Computed values

Within hybrid DFT (HSE06), Ba4SbP (space group Cmcm) (remark: doubtful: the cell and its end members may not have kept one structure) is found to have an energy relative to the composition-weighted average of Ba<sub>2</sub>Sb and Ba<sub>2</sub>P in their I4/mmm forms of 26.71 meV per atom.
orthorhombic ordered Ba<sub>2</sub>Sb<sub>0.75</sub>P<sub>0.25</sub> (space group Amm2) was studied in DFT (PBEsol) (remark: doubtful: the cell and its end members may not have kept one structure), where its energy relative to the composition-weighted average of Ba<sub>2</sub>Sb and Ba<sub>2</sub>P in their I4/mmm forms equals 14.35 meV per atom.